Computed values

When BaGa2GeSe6 (C2/c) is calculated with r²SCAN+rVV10 shifted to the HSE06 gap, the n(0) is 2.45, the electronic contribution to the dielectric constant is 5.99, the RI at 589 nm is 2.66, the zero-frequency electronic birefringence Δn(0) is 0.151, the birefringence at 589 nm is 0.182 and the absorption threshold for vertical transitions at α = 1 μm⁻¹ is 2.47 eV.
We ran r²SCAN+U shifted to the HSE06 gap on K$_{3}$PbMn$_{2}$F$_{9}$ (P$\bar{3}$m1) and found that its n(0) is 1.53, its electronic contribution to the dielectric constant is 2.34, its RI at 589 nm is 1.55, its zero-frequency electronic birefringence Δn(0) is 0.014, its birefringence at 589 nm is 0.012 and its Abbe no. is 37.